Simulation summary

formula; system; theory; remark; C–C separation in the transition state of the bond undergoing scission [Å]; imaginary frequency of the transition state (magnitude, rigid slab) [cm⁻¹]; q_Bader(ads) at the TS [e]; ΔE_ZPE‡ for the forward reaction [eV]
splitting of CCHCHCC(CHC)CHO* into co-products CCHCCHO* and CCHCHC* on the (101̄5) face of ruthenium; -; rev-vdW-DF2; -; 1.92; 391; -2.23; -0.05
reaction cyclo[CCHCH2CHCHCHCHCH]* → CHCHCHCHCHCH2CHC* on Al-terminated θ-CuAl2(001); -; rev-vdW-DF2; -; 2.24; 359; -2.96; -0.08
CCHCHCHCC* dissociation to CHCHCHC* + C2* on Al₃Ti(110)-Al; -; rev-vdW-DF2; the barrier may be too low, as DFT didn't follow the whole path; 2.38; 213; -5.06; -0.07
the reaction CCCCC* → CCCC* + C* on Si-terminated CoSi2(111); -; rev-vdW-DF2; "the surface itself rearranges; the barrier may be far too high, as the path may not begin at the reactant's lowest pose"; 2.32; 290; -4.62; -0.05
C₂H₂(a) → 2 CH(a) over Mo(321); -; rev-vdW-DF2; -; 2.02; 408; -1.56; -0.10
decomposition of adsorbed CH₂CCH to adsorbed CH₂C and adsorbed CH on Al/Sc-terminated Al₃Sc(111); -; rev-vdW-DF2; -; 2.11; 359; -2.96; -0.08
the reaction iPr-dad* → 2 CH3CH(CH3)NCH* on Al/Co-terminated CoAl(110); iPr-dad: 1,4-diisopropyl-1,4-diazabutadiene; rev-vdW-DF2; -; 1.79; 512; -1.76; -0.05
CHCHC* → CHC* + CH* on Ni-terminated δ-Ni₂Si(100) (b < a < c); -; rev-vdW-DF2; -; 2.08; 382; -1.37; -0.12
the reaction CHCHC* → CHC* + CH* on Ir(111); -; rev-vdW-DF2; -; 2.00; 525; -0.63; -0.12
CH₃CH* dissociation to CH₃* + CH* on NiSi₂(111)-Si; -; rev-vdW-DF2; -; 2.09; 462; -1.15; -0.10
elementary step CHCCH* → CHC* + CH* on Si-terminated IrSi(011) (b < a < c setting); -; rev-vdW-DF2; -; 2.02; 463; -1.62; -0.08
reaction ring-C6* → chain-C6* on Si-terminated tetragonal WSi2(112); chain-C6: a chain of bare carbon atoms, ring-C6: a ring of bare carbon atoms; rev-vdW-DF2; -; 2.07; 484; -3.69; -0.09
reaction (Cp)* → CHCHCHCHCH* on Al/Rh-terminated RhAl(110); -; rev-vdW-DF2; -; 2.14; 431; -1.03; -0.10
the reaction chain-C6* → CCCCC* + C* on Al/Ir-terminated IrAl(110); chain-C6: a chain of bare carbon atoms; rev-vdW-DF2; -; 2.16; 329; -2.50; -0.06
C₂H₂(a) → 2 CH(a) over Rh(211); -; rev-vdW-DF2; a much lower path may exist; 2.31; 213; -0.49; -0.07
ring-opening step cyclo[CCCHCHCH]* → CHCHCHCC* on the Si-terminated NbSi₂(101̄2) surface; -; rev-vdW-DF2; -; 2.32; 328; -2.58; -0.12
the reaction CH3C(CH3)NCCH2* → CH3C(CH3)NC* + CH2* on Ni/Si-terminated NiSi(111); -; rev-vdW-DF2; -; 2.03; 337; -2.62; -0.08
dissociation step *CH₃C → *CH₃ + *C on the (111) facet of Cu; -; rev-vdW-DF2; -; 2.43; 125; -0.66; -0.07
elementary step CHCHCCHCH* → CHCHC* + C₂H₂* on Si-terminated PtSi(011) (b < a < c setting); -; rev-vdW-DF2; -; 2.16; 422; -2.40; -0.11
splitting of surface-bound CHCHCHC into surface-bound CHCHC and CH on the Si-terminated (210) face of TiSi (b shortest, a longest); -; rev-vdW-DF2; -; 2.14; 347; -3.04; -0.11
elementary step CH₃C(C)CCH₂* → CH₃CC* + CH₂C* on the Ru/Si-terminated (110) surface of RuSi in the CsCl structure type; -; rev-vdW-DF2; -; 2.05; 405; -1.90; -0.08
CH₂C(C)CH₂* dissociation to CH₂CC* + CH₂* on Al₃Ta(110)-Al; -; rev-vdW-DF2; -; 2.12; 402; -3.51; -0.11
*CCHCHC → *CHCHC + *C on C49-TiSi₂(021) (Si-terminated, cell axes a < c < b); -; rev-vdW-DF2; -; 2.14; 358; -4.05; -0.07
C₂H₅* → CH₃* + CH₂* on the Si-terminated ZrSi₂(021) surface (c < a < b); -; rev-vdW-DF2; -; 2.31; 346; -1.06; -0.11
CH₃CC* dissociation to CH₃* + C2* on RuAl(100)-Al; -; rev-vdW-DF2; -; 2.05; 383; -2.48; -0.08
splitting of CH₃C(O)NC* into co-products CH₃* and CNCO* on the (0001) face of cobalt; -; rev-vdW-DF2; -; 1.97; 378; -1.19; -0.13
reaction cyclo[CCHCCHCH]* → CHCCHCHC* on N-terminated ε-TaN(10-11); -; rev-vdW-DF2; -; 2.26; 264; -1.60; -0.08
the reaction CCCC* → CCC* + C* on Si-terminated Mo3Si(110); -; rev-vdW-DF2; -; 1.95; 449; -2.90; -0.09